Calculated properties

Q: What does RPBE give for pseudomorphic Hf on bare TiN(111), ending in Ti (remark: the same calculation in r2SCAN+rVV10 missed its lab check on wetting; the slab's magnetism may be an artefact)?
A: The energy per atom to add monolayer 1 from the unstrained bulk metal (negative if it wets) is 0.00 eV, the energy per atom to add monolayer 2 from the unstrained bulk metal is 0.22 eV, the energy per atom to add monolayer 3 from the unstrained bulk metal is 0.22 eV, the change in surface energy from the first monolayer, against the bulk metal is 0.00 J/m² and the binding energy per atom of the first monolayer against free atoms (positive if bound) is 5.89 eV.

Q: What does r2SCAN+rVV10 give for a pseudomorphic Re overlayer on Rh(110) (remark: this method missed its lab check on wetting; the slab's magnetism may be an artefact)?
A: The energy per atom to add monolayer 1 from the unstrained bulk metal (negative if it wets) is 0.53 eV, the energy per atom to add monolayer 2 from the unstrained bulk metal is 0.05 eV, the energy per atom to add monolayer 3 from the unstrained bulk metal is 0.01 eV, the change in surface energy from the first monolayer, against the bulk metal is 0.83 J/m², the binding energy per atom of the first monolayer against free atoms (positive if bound) is 7.43 eV and the energy per atom to bury the first monolayer under the substrate's top layer is -0.86 eV.

Q: What does PBEsol give for a pseudomorphic Ru overlayer on Ni(111) (remark: the same calculation in r2SCAN+rVV10 missed its lab check on wetting)?
A: The energy per atom to add monolayer 1 from the unstrained bulk metal (negative if it wets) is 0.75 eV, the change in surface energy from the first monolayer, against the bulk metal is 2.30 J/m² and the binding energy per atom of the first monolayer against free atoms (positive if bound) is 7.02 eV.

Q: What does RPBE give for a pseudomorphic Ru overlayer on V(110) (remark: the same calculation in r2SCAN+rVV10 missed its lab check on wetting)?
A: The energy per atom to add monolayer 1 from the unstrained bulk metal (negative if it wets) is -0.34 eV, the energy per atom to add monolayer 2 from the unstrained bulk metal is 0.57 eV, the energy per atom to add monolayer 3 from the unstrained bulk metal is 0.26 eV, the change in surface energy from the first monolayer, against the bulk metal is -0.83 J/m², the binding energy per atom of the first monolayer against free atoms (positive if bound) is 6.31 eV and the energy per atom to bury the first monolayer under the substrate's top layer is 0.19 eV.

Task: estimate the rev-vdW-DF2 result for a pseudomorphic Nb overlayer on Rh(110) (remark: the same calculation in r2SCAN+rVV10 missed its lab check on wetting).
Answer: energy per atom to add monolayer 1 from the unstrained bulk metal (negative if it wets) -0.60 eV, energy per atom to add monolayer 2 from the unstrained bulk metal 0.22 eV, energy per atom to add monolayer 3 from the unstrained bulk metal 0.20 eV, change in surface energy from the first monolayer, against the bulk metal -0.94 J/m² and energy per atom to bury the first monolayer under the substrate's top layer -0.76 eV

Task: estimate the r2SCAN+rVV10 result for a pseudomorphic Fe overlayer on Rh(100) (remark: this method missed its lab check on wetting).
Answer: energy per atom to add monolayer 1 from the unstrained bulk metal (negative if it wets) -0.11 eV, energy per atom to add monolayer 2 from the unstrained bulk metal 0.03 eV, energy per atom to add monolayer 3 from the unstrained bulk metal -0.03 eV, change in surface energy from the first monolayer, against the bulk metal -0.24 J/m², binding energy per atom of the first monolayer against free atoms (positive if bound) 4.99 eV and energy per atom to bury the first monolayer under the substrate's top layer -0.26 eV

Q: What does RPBE give for a pseudomorphic Re overlayer on Ir(110) (remark: the same calculation in r2SCAN+rVV10 missed its lab check on wetting)?
A: The energy per atom to add monolayer 1 from the unstrained bulk metal (negative if it wets) is 0.12 eV, the energy per atom to add monolayer 2 from the unstrained bulk metal is 0.15 eV, the energy per atom to add monolayer 3 from the unstrained bulk metal is -0.15 eV, the change in surface energy from the first monolayer, against the bulk metal is 0.18 J/m², the binding energy per atom of the first monolayer against free atoms (positive if bound) is 6.93 eV and the energy per atom to bury the first monolayer under the substrate's top layer is -0.60 eV.

Q: What does RPBE give for pseudomorphic Ru on clean TiC(100) (remark: the same calculation in r2SCAN+rVV10 missed its lab check on wetting)?
A: The energy per atom to add monolayer 1 from the unstrained bulk metal (negative if it wets) is 1.08 eV, the energy per atom to add monolayer 2 from the unstrained bulk metal is -0.03 eV, the energy per atom to add monolayer 3 from the unstrained bulk metal is 0.61 eV, the change in surface energy from the first monolayer, against the bulk metal is 1.86 J/m² and the binding energy per atom of the first monolayer against free atoms (positive if bound) is 4.89 eV.